Simulation summary

formula & case & functional & remark & result \\
\hline
Si-Si bond cleavage in Si(SiH$_{3}$)F$_{2}$-SiH$_{3}$ (a cluster model of silicon) by OH⁻ in aqueous solution & extra explicit waters: 2, etchant: 1 M, mechanism: associative & DLPNO-CCSD(T)/CBS//B3LYP-D4 plus ωB97M-V/SMD solvation & this method missed its lab check; no saddle was found, so a constrained structure stands in for it; in ωB97M-V/SMD it lies below a neighboring minimum, so is no barrier from that side & ΔG‡(TS1) vs. separated reactants (Si–O formation, 25 °C) 36.3 kJ/mol \\
F⁻-induced Si–O bond scission in the SiO$_{2}$ model cluster SiF$_{3}$-OSiH$_{3}$ in water & etchant at 1 mol/L, no additional explicit waters, associative path & ωB97M-V/C-PCM//B3LYP-D4 & this method missed its lab check; the vibrations don't confirm a saddle; with so few waters the separated reactants lie too high, so the etchant seems too reactive & ΔG‡(TS1) vs. separated reactants (Si–F formation, 25 °C) 19.8 kJ/mol \\
Si–O cleavage reaction Si(OH)$_{3}$–OGa(OH)$_{2}$(H$_{2}$O) + F⁻ in water (gallium silicate cluster model) & extra explicit waters: 3, etchant: 1 M, mechanism: associative & r2SCAN-D4/SMD//B3LYP-D4 & this method missed its lab check; includes the metal's uptake of water; the metal may hold too few waters; forms with a further bridge, which can be much lower, were left out & ΔG‡(TS1) vs. separated reactants (Si–F formation, 25 °C) 38.2 kJ/mol; ΔG of the adduct intermediate with respect to the separate reactants at 25 °C -7.7 kJ/mol \\
the aqueous cleavage of the Ge-Ge bond of GeH2(GeH3)-GeH3 (a cluster model of germanium) by HF2⁻ & 4 further explicit waters, etchant at 1 mol/L, direct path with no adduct & LC-ωPBE-D3(BJ)/SMD//B3LYP-D4 & this method missed its lab check; no saddle was found, so a constrained structure stands in for it & Gibbs free energy of the first transition state (Ge-F bond formation and Ge-Ge bond cleavage) relative to the separated reactants at 25 °C 161.3 kJ/mol \\
the aqueous oxidation of the Si-Si bond of Si(OH)F-Si on an edge of a ten-atom cage cut from silicon and capped with H, as on a (100) face (a cluster model of silicon) by H2O2 with HCl & 3 further explicit waters, etchant at 1 mol/L, its parts already together, multistep oxidation & LC-ωPBE-D3(BJ)/SMD//B3LYP-D4 & this method missed its lab check; in ωB97M-V/SMD it lies below a neighboring minimum, so is no barrier from that side & first transition-state Gibbs energy referenced to infinitely separated reactants (silicon–oxygen bond formation and 2 hydrogen transfers, 25 °C) 48.1 kJ/mol \\
aqueous oxidation of the Si-Si bond of SiF3-SiH2CH3 (a cluster model of carbon-doped silicon) by H2O2 & reactants plus 3 explicit H2O, etchant conc. 1 M, multistep oxidative route & PBE0-D3(BJ)/SMD//B3LYP-D4 & this method missed its lab check; in ωB97M-V/SMD it lies below a neighboring minimum, so is no barrier from that side & activation free energy ΔG‡ from the isolated reactants to TS1 at 25 °C (H transfer with formation of the Si-O bond) 35.1 kJ/mol \\
the aqueous cleavage of the Si-Ge bond of SiH(OH)2-GeH3 (a cluster model of SiGe) by water (helped by H3PO4) & 3 further explicit waters, etchant at 1 mol/L, associative path & ωB97M-V/SMD//B3LYP-D4 & this method missed its lab check; in ωB97M-V/SMD it lies below a neighboring minimum, so is no barrier from that side & activation free energy ΔG‡ from the isolated reactants to TS1 at 25 °C (H transfer with formation of the Si-O bond) 81.1 kJ/mol; relative Gibbs energy of the third transition state (hydrogen transfer, 25 °C, separated reactants = 0) 56.9 kJ/mol \\
breaking of the germanium–silicon bond of GeH$_{3}$-SiH$_{3}$, a cluster mimicking SiGe, by the F⁻ anion with the NH$_{4}$⁺ cation in water & direct mechanism with no adduct intermediate, 3 additional explicit waters, preformed etchant complex at 1 mol/L & ωB97M-V/SMD//B3LYP-D4 & this method missed its lab check; no saddle was found, so a constrained structure stands in for it & free energy of TS1 (forming Ge-F, breaking Ge-Si) relative to isolated reactants at 25 °C 160.1 kJ/mol; ΔG‡(TS2) with respect to the separated reactants for Ge–O bond formation at 25 °C 163.3 kJ/mol \\
wet-etch step in which H$_{3}$PO$_{4}$ cleaves the Si-O bond of Si(CH$_{2}$OH)(OH)$_{2}$-OSiH$_{3}$, a cluster representing a low-κ film or a silane monolayer, in aqueous solution & extra explicit waters: 3, etchant: 1 M, mechanism: associative & LC-ωPBE-D3(BJ)/SMD//B3LYP-D4 & this method missed its lab check; in ωB97M-V/SMD it lies below a neighboring minimum, so is no barrier from that side & ΔG‡(TS1) vs. separated reactants (Si–O formation, 25 °C) 49.1 kJ/mol \\
breaking of the silicon–germanium bond of SiH(GeH$_{3}$)$_{2}$-GeH$_{3}$, a cluster mimicking SiGe, by the F⁻ anion with the NH$_{4}$⁺ cation in water & extra explicit H2O: 3, etchant: 1 mol/L, preassociated, mechanism: associative & LC-ωPBE-D3(BJ)/SMD//B3LYP-D4 & this method missed its lab check; no saddle was found, so a constrained structure stands in for it; in ωB97M-V/SMD it lies below a neighboring minimum, so is no barrier from that side & ΔG‡(TS1) vs. separated reactants (Si–F formation, 25 °C) 67.3 kJ/mol \\
the aqueous cleavage of the Si-Si bond of SiF3-SiF3 (a cluster model of silicon) by F⁻ & 3 further explicit waters, etchant at 1 mol/L, associative path & ωB97M-V/C-PCM//B3LYP-D4 & this method missed its lab check; no saddle was found, so a constrained structure stands in for it & activation free energy ΔG‡ from the isolated reactants to TS1 at 25 °C (H transfer with formation of the Si-O bond) 8.9 kJ/mol \\
F⁻-induced Si–Ge bond scission in the SiGe model cluster SiH$_{2}$(GeH$_{3}$)-GeH$_{3}$ in water & etchant at 1 mol/L, no additional explicit waters, associative path & PBE0-D3(BJ)/SMD//B3LYP-D4 & this method missed its lab check; no saddle was found, so a constrained structure stands in for it; with so few waters the separated reactants lie too high, so the etchant seems too reactive & ΔG‡(TS1) vs. separated reactants (Si–F formation, 25 °C) 23.9 kJ/mol; free energy of the second transition state (Si–Ge bond breaking) relative to the isolated reactants at 25 °C 3.9 kJ/mol \\
HF$_{2}$⁻-induced Ge–O bond breaking in the oxidized-SiGe model compound Ge(OH)F$_{2}$-OSiH$_{3}$ in water & extra explicit waters: 3, etchant: 1 M, mechanism: associative & PBE0-D3(BJ)/SMD//B3LYP-D4 & this method missed its lab check; in ωB97M-V/SMD it lies below a neighboring minimum, so is no barrier from that side & activation free energy ΔG‡ from the isolated reactants to TS1 at 25 °C (H transfer with formation of the Ge-F bond) 18.8 kJ/mol; relative Gibbs energy of the third transition state (hydrogen transfer, 25 °C, separated reactants = 0) -35.6 kJ/mol \\
aqueous-phase Ge–Cl scission of Ge(OH)$_{3}$-Cl by HCl & extra explicit H2O: 3, etchant: 1 mol/L, preassociated, mechanism: associative & LC-ωPBE-D3(BJ)/SMD//B3LYP-D4 & this method missed its lab check; in ωB97M-V/SMD it lies below a neighboring minimum, so is no barrier from that side & ΔG‡(TS1) vs. separated reactants (Ge–Cl formation, 25 °C) 24.7 kJ/mol; free energy of the second transition state (Ge–Cl bond breaking) relative to the isolated reactants at 25 °C 24.8 kJ/mol \\
reaction of H$_{3}$PO$_{4}$ with Sn(OH)$_{3}$–OSn(OH)$_{3}$ (model compound for SnO$_{2}$) that cleaves the Sn–O linkage in aqueous solution & 1 more explicit water molecule(s), etchant 1 M, mechanism in which the metal first takes up the new group & PBE0-D3(BJ)/SMD//B3LYP-D4 & this method missed its lab check; in ωB97M-V/SMD it lies below a neighboring minimum, so is no barrier from that side; includes the metal's uptake of water; the metal may hold too few waters; forms with a further bridge, which can be much lower, were left out & ΔG‡(TS1) vs. separated reactants (Sn–O formation, 25 °C) -31.9 kJ/mol; G(TS3, Sn-O breaking) − ΣG(isolated reactants) at 25 °C -31.1 kJ/mol \\
the aqueous cleavage of the Si-Si bond of Si(OH)F-Si on an edge of a ten-atom cage cut from silicon and capped with H, as on a (100) face (a cluster model of silicon) by water (helped by H3PO4) & 3 further explicit waters, etchant at 1 mol/L, associative path & ωB97M-V/SMD//B3LYP-D4 & this method missed its lab check; in ωB97M-V/SMD it lies below a neighboring minimum, so is no barrier from that side & activation free energy ΔG‡ from the isolated reactants to TS1 at 25 °C (H transfer with formation of the Si-O bond) 72.9 kJ/mol \\